| Formula | Case | Theory | Remark | Mean effective coordination number (ECoN) of Y | Mean Y bond distance [angstrom] | Average atoms-in-molecules (AIM) charge on yttrium [e] | Nearest-neighbor Y–Y distance [angstrom] | Minimum Y–oxygen vacancy separation [angstrom] | avg. bond-vector change (far from dopants) [angstrom] |
|---|---|---|---|---|---|---|---|---|---|
| freestanding (010)-oriented ZrO2 thin film 6 cation layers thick, cut from the ferroelectric orthorhombic Pca2_1 phase | polar c axis, 2×1 surface cell (54 Å²), unpassivated, 2 Y_Zr + 1 V_O per cell, Y in the subsurface (second) cation layer | r²SCAN+rVV10 | not checked against measurements; the doped film is only metastable | 6.8 | 2.284 | 2.24 | 5.09 | 2.67 | 0.06 |